Within PBEsol on HSE06 geometries, the hydrogen-vacancy pair (H_{i}–V_{N}) in hexagonal boron nitride (at the measured lattice, charge -1, spin 1/2, about Cs symmetry, nucleus: B with 3 N at 1.42 to 1.46 Å, 2.62 Å from the atom with the most spin, mean of 2 alike) is found to have an a_iso(¹¹B) of 1.30 MHz, a ¹¹B anisotropic hyperfine constant b (A∥ = a + 2b) of 1.35 MHz, an e²qQ/h for ¹¹B of 3.32 MHz and a ∫(ρ↑ − ρ↓) dV over the atom's Voronoi cell of 0.021 electrons.